Simulation summary

According to ωB97X-D3(BJ), the product complex of the gas-phase protolysis RhCp(CO)2 + PH3 → Rh(PH2)(CO)2 + CpH (in the singlet electronic state) has an entropy with respect to the infinitely separated reactants (298 K, 1 bar) of -163.9 J/(mol K) and a sum of Hirshfeld atomic charges Σq over the fragment from reactant 1 of 0.18 e.

According to DD-r²SCAN, Sb on Si's site next to a vacancy of Si in zinc-blende SiGe in F-43m (an ordered alloy, net spin 2 μB at charge -1 and 1 μB at charge -2) (remark: the same atoms are lower as another defect; the spin is unsure; it has rearranged away from the named sites) has an ε(2−/−) − Ev of 0.43 eV and an Ec − ε(2−/−) of 0.67 eV.

At the r²SCAN level, Ru on the Ge site in rutile GeO2 in #136 shows a shortest Ru–O bond length, q = +2 of 1.88 Å, an off-centre displacement of the Ru atom at charge +2 of 0.00 Å, a shortest Ru–O bond length, q = 0 of 1.95 Å, an off-centre displacement of the Ru atom at charge 0 of 0.00 Å, a shortest Ru–O bond length, q = -1 of 1.98 Å and an off-centre displacement of the Ru atom at charge -1 of 0.00 Å.

According to harmonic transition-state theory on r²SCAN+rVV10//rev-vdW-DF2, the reaction Ir(EtCp)(cod)* → Ir(EtCp)* + cod* on Ir(111) precovered with 0.6 (EtCp) per nm² (1.61 nm² cell, cod: 1,5-cyclooctadiene) (remark: the same calculation in rev-vdW-DF2 missed its lab check on clean surfaces' barriers; a lower path, on which other bonds change too, may exist; DFT didn't follow the whole path; may be too fast, as any rise to the separated fragments isn't counted) has a 200 °C forward rate constant, log10(k/s⁻¹) of -7.1, a 300 °C forward rate constant, log10(k/s⁻¹) of -3.4, a 400 °C forward rate constant, log10(k/s⁻¹) of -0.9 and a decadic logarithm of the reactive sticking coefficient at 300 °C in the absence of blocking by the layer of -7.5.

At the HSE level, the Ge–Si complex (Ge_Zr–Si_Zr) in m-ZrO2 (charge +1, spin 1/2, about C1 symmetry, nucleus: Si with 4 O at 1.64 to 1.68 Å, part of the defect, 2.84 Å from the atom with the most spin) shows a ∫(ρ↑ − ρ↓) dV over the atom's Voronoi cell of -0.005 electrons, an integrated s spin density inside the atomic PAW sphere of -0.002 electrons, a l = 1 component of the spin population in the atom's PAW sphere of -0.004 electrons and an atomic d spin population ρd (PAW sphere) of 0.001 electrons.

At the r²SCAN with semicore states level, an O atom (bonded to 4 In at 2.08 to 2.36 Å) in a-InGaZnO (In:Ga:Zn = 3:1:1) (defect-free, melt-quenched sample 7) (remark: such values missed their lab check; a learned potential made the glass) shows a ¹⁷O quadrupole coupling constant (C_Q) of -2.02 MHz.

According to RPBE + harmonic transition-state theory on rescaled r²SCAN geometries and vibrations, interstitial N diffusion in WC in #187 (N replacing C at rest, the C atom expelled, fastest diffusion direction, almost isotropic, 1 bar NH3 + 1 bar H2, ideal dilute solution, no compound phase) (remark: not checked against measurements; a lower path may have been missed) has a base-10 logarithm of the permeability in atoms per meter per second at 100 °C of -71.6, a base-10 logarithm of the permeability in atoms per meter per second at 400 °C of -28.9 and a base-10 logarithm of the permeability in atoms per meter per second at 800 °C of -8.8.

According to CCSD(T)//ωB97X-D3(BJ), the gas-phase reaction TaH2F3 + H2 → TaH3F2 + HF (remark: the same calculation in ωB97M-V missed its lab check on transition metals' reaction enthalpies) has a ΔH_rxn at 298 K of 151.1 kJ mol⁻¹.

According to r²SCAN on r²SCAN+rVV10 geometries, a surface C atom (bonded to 3 C, and to C of the adsorbate; 0.2 Å above the adsorbate-free surface's top heavy atom) beside reacted SiMe3(NMe2) (split into C4H12NSi (on C) and CH3 (on C)) on clean, symmetrically dimerized (2×1) diamond(100) surface (adsorption density 0.99 nm⁻²) (remark: other products may be lower) has a Bader charge on C in the ground state of 0.05 e and a C Bader charge (core-hole state, incl. hole charge) of -0.89 e.

According to harmonic transition-state theory on optB88-vdW//rev-vdW-DF2, the CH3CHCH2* → CH2CHCH2* + H* step on IrSi(011) with Si termination, axes b < a < c, and 5.1 Cl per nm² preadsorbed (1.57 nm² of surface per periodic cell) (remark: the same calculation in rev-vdW-DF2 missed its lab check on clean surfaces' barriers; the layer rearranges into a higher form than its reference, and a lower one may exist) has a 200 °C forward rate constant, log10(k/s⁻¹) of 9.5, a 300 °C forward rate constant, log10(k/s⁻¹) of 10.1, a 400 °C forward rate constant, log10(k/s⁻¹) of 10.6 and a base-10 logarithm of the per-site reverse rate constant in s⁻¹ at 300 °C and unit coverages of 10.2.

At the r²SCAN level, the N–Ta complex (N_O–Ta_Hf) in baddeleyite-type HfO2 (ground-state structure at each charge state q) (remark: the pair may not be bound; its two charges lie on unlike sites or axes; not checked against measurements) shows an ε(0/3+) − Ev of 0.62 eV, a dε(+3/0)/dP, referenced to the VBM of -4 meV/GPa and a d[EC − ε(+3/0)]/dP of 9 meV/GPa.

At the optB88-vdW//rev-vdW-DF2 level, H2 adsorbed on Rh(111) precovered with 11.9 F per nm² (1.01 nm² cell) (remark: the same calculation in rev-vdW-DF2 missed its lab check on clean surfaces; it may split as it lands) shows a ΔΔE_ads vs. clean surface (positive = weaker binding) of 0.12 eV.

At the HISS level, Sb on the La site in A-type La2O3 (total spin moment of 0 μB in the 0 charge state and 1 μB in the -1 charge state) (remark: one charge is never the lowest (negative U); this method missed its lab check) shows an acceptor ionization energy (−/0) of 5.21 eV and an Ec − ε(−/0) of 0.69 eV.

According to RPBE, an As DB (backed by 2 Ga + 1 In) near the Al2O3/In0.5Ga0.5As(110) interface (1.0 Å into the In0.5Ga0.5As from interface 1, the upper (110) face of In0.5Ga0.5As against Al2O3, total charge 0, reaction: As• + H2O → As-OH + H) (remark: one path at one site in one model; the released atom ends up bonded, not free; an end point may not be fully relaxed; the path dips below its start; not checked against measurements) has a ΔEIS vs. DB⁰ + H2O(g) of 1.04 eV.

According to ωB97X-D3(BJ), the transition state of the gas-phase protolysis MoCp2Cl2 + HI → MoCp2ClI + HCl (along the singlet reaction coordinate) (remark: spin-contaminated) has a magnitude of ν_imag of 35 1/cm, a sum of Hirshfeld atomic charges Σq over the fragment from reactant 1 of 0.49 e and a magnitude of the summed atomic spin populations of the first reactant of 0.01.

According to RPBE, a substitutional S impurity in Ge (at the measured lattice, charge 0, C3v symmetry, local vibrational mode: the only one, 2-fold degenerate) (remark: the structure may be metastable in r2SCAN; may depend on the cell's size and k-points) has a mode frequency (harmonic) of 298 1/cm.